Computed values

Compound  Space group  Theory  Result
B₆O₁₁Sr₂  P2/c  DFT-HSE06  computed bandgap energy 6.75 eV
BInMg₂O₅  P2/m  DFT-PBEsol  volume 10.5 Å3/atom
TeY  P6₃/mmc  r²SCAN+rVV10, from the Fermi surface  direction-averaged plasma frequency 3.50 eV
As₃B₄P  Pmn2₁  DFT-r2SCAN  K0 148 GPa